{"formula": "Ta2Si(101) [I4/mcm] deposited on LaMg(100) [Pm-3m]", "xc": "r²SCAN+rVV10", "W_sep [J m-2]": 2.64, "smallest cross-interface atomic separation [Å]": 2.77, "V_CPD [eV]": 1.52}
{"formula": "PdCoO2(0001) [R-3m] deposited on SrHg(111) [Pm-3m]", "xc": "r²SCAN+rVV10", "W_sep [J m-2]": 3.55, "smallest cross-interface atomic separation [Å]": 2.31, "V_CPD [eV]": 5.35}
{"formula": "Cs2PtCl6(110) [Fm-3m] deposited on CuInSe2(110) [I-42d]", "xc": "r²SCAN+rVV10", "W_sep [J m-2]": 0.196, "smallest cross-interface atomic separation [Å]": 2.45, "interface dipole potential [eV]": 0.216}
{"formula": "PdSi(111) [Pnma] deposited on CaO(100) [Fm-3m], coincidence cell 2", "xc": "r²SCAN+rVV10", "remark": "this method failed a lab check: work of separation", "W_sep [J m-2]": 1.09}
{"formula": "Im-3m Mo(100) on Pmn21 Cu2MgSiS4(110)", "xc": "r²SCAN+rVV10", "remark": "this method failed a lab check: work of separation", "W_sep [J m-2]": 2.68}
{"formula": "ScNiSb(110) [F-43m] deposited on GaSb(110) [F-43m]", "xc": "r²SCAN+rVV10", "W_sep [J m-2]": 2.05, "smallest cross-interface atomic separation [Å]": 2.56, "interface dipole potential [eV]": -0.169}
{"formula": "TaC(100) [Fm-3m] deposited on WC(10-10) [P-6m2]", "xc": "r²SCAN+rVV10", "W_sep [J m-2]": 2.76, "smallest cross-interface atomic separation [Å]": 1.54, "V_CPD [eV]": -1.72}
{"formula": "Ag2BaSnS4(010) [I222] deposited on Ba2PCl(0001) [R-3m]", "xc": "r²SCAN+rVV10", "W_sep [J m-2]": 0.645, "smallest cross-interface atomic separation [Å]": 2.83, "interface dipole potential [eV]": 0.345}
{"formula": "P63/mmc ZrNi3(0001) on Im-3m Ta(111)", "xc": "r²SCAN+rVV10", "W_sep [J m-2]": 4.27, "smallest cross-interface atomic separation [Å]": 2.41, "V_CPD [eV]": 0.742}
{"formula": "P4/nmm BaHCl(101) on Fd-3m Ge(110), fit 2", "xc": "r²SCAN+rVV10", "W_sep [J m-2]": 0.718, "smallest cross-interface atomic separation [Å]": 1.55, "interface dipole potential [eV]": -0.972}
{"formula": "BaS(100) [Fm-3m] deposited on ZnF2(110) [P4_2/mnm]", "xc": "r²SCAN+rVV10", "W_sep [J m-2]": 0.530, "smallest cross-interface atomic separation [Å]": 2.94, "interface dipole potential [eV]": -0.943}
{"formula": "Lu2O3(110) [Ia-3] deposited on CdSe(110) [F-43m]", "xc": "r²SCAN+rVV10", "W_sep [J m-2]": 0.677, "smallest cross-interface atomic separation [Å]": 2.22, "interface dipole potential [eV]": -1.42}
{"formula": "NaCl(110) [Fm-3m] deposited on Rb3AuO(110) [Pm-3m], coincidence cell 2", "xc": "r²SCAN+rVV10", "W_sep [J m-2]": 0.447, "smallest cross-interface atomic separation [Å]": 2.17, "interface dipole potential [eV]": 1.48}
{"formula": "Rb2ZnCl4(001) [Pnma] deposited on MgTe(10-10) [P6_3mc]", "xc": "r²SCAN+rVV10", "W_sep [J m-2]": 0.326, "smallest cross-interface atomic separation [Å]": 2.43, "interface dipole potential [eV]": -1.52}
{"formula": "Zr(0001) [P6_3/mmc] deposited on FeNi3(111) [Pm-3m]", "xc": "r²SCAN+rVV10", "W_sep [J m-2]": 4.51, "smallest cross-interface atomic separation [Å]": 2.45, "V_CPD [eV]": -0.751}
{"formula": "InP(110) [F-43m] deposited on CaCN2(11-20) [R-3m]", "xc": "r²SCAN+rVV10", "W_sep [J m-2]": 0.856, "smallest cross-interface atomic separation [Å]": 2.33, "interface dipole potential [eV]": 1.55}
{"formula": "Ba2ZnO3(001) [C2/c] deposited on Ga2O3(100) [C2/m]", "xc": "r²SCAN+rVV10", "W_sep [J m-2]": 1.14, "smallest cross-interface atomic separation [Å]": 1.88, "interface dipole potential [eV]": -1.95}
{"formula": "P63/mmc NbSe2(0001) on P63/mmc Zr(10-11)", "xc": "r²SCAN+rVV10", "W_sep [J m-2]": 3.05, "smallest cross-interface atomic separation [Å]": 2.68, "V_CPD [eV]": 1.97}
{"formula": "VNi3(001) [I4/mmm] deposited on AlInAs2(100) [P-4m2] [zincblende (110)]", "xc": "r²SCAN+rVV10", "remark": "this method failed a lab check: work of separation", "W_sep [J m-2]": 2.86}
{"formula": "VFeSb(110) [F-43m] deposited on MoO3(100) [Pnma]", "xc": "r²SCAN+rVV10", "W_sep [J m-2]": 1.80, "smallest cross-interface atomic separation [Å]": 1.83, "interface dipole potential [eV]": -2.37}
{"formula": "AlInAs2(001) [P-4m2] [zincblende (100)] deposited on GaAs(100) [F-43m], coincidence cell 2", "xc": "r²SCAN+rVV10", "W_sep [J m-2]": 2.15, "smallest cross-interface atomic separation [Å]": 2.44, "interface dipole potential [eV]": -0.388}
{"formula": "LaMg(110) [Pm-3m] deposited on CoSn(10-10) [P6/mmm]", "xc": "r²SCAN+rVV10", "W_sep [J m-2]": 2.52, "smallest cross-interface atomic separation [Å]": 2.17, "V_CPD [eV]": -1.09}
{"formula": "CdSe(11-20) [P6_3mc] deposited on Ba4Sb2O(101) [I4/mmm]", "xc": "r²SCAN+rVV10", "W_sep [J m-2]": 0.918, "smallest cross-interface atomic separation [Å]": 2.17, "interface dipole potential [eV]": 2.44}
{"formula": "Ti(0001) [P6_3/mmc] deposited on Cu(110) [Fm-3m], coincidence cell 4", "xc": "r²SCAN+rVV10", "W_sep [J m-2]": 4.12, "smallest cross-interface atomic separation [Å]": 2.52, "V_CPD [eV]": 0.221}